Simulation summary

Crystal  Space group  System  Functional  Remark  Result
Ge₅C  P2₁  -  DFT (r2SCAN)  -  shortest C nearest-neighbour distance 2.023 Å; distance from C to its farthest first-shell neighbor 2.093 Å
Sn₃Si₅GeC₃  Cm  -  DFT (r2SCAN)  -  shortest C nearest-neighbour distance 1.894 Å; distance from C to its farthest first-shell neighbor 2.251 Å
Mo₆B₃C  Amm2  -1.5% biaxial (001) strain at constant perpendicular cell length  DFT (r2SCAN)  doubtful: two programs disagree under PBEsol  shortest C nearest-neighbour distance 2.021 Å
Sr2CAs2ClBr  Cm  -  hybrid DFT (HSE06)  -  shortest C nearest-neighbour distance 1.749 Å; distance from C to its farthest first-shell neighbor 1.750 Å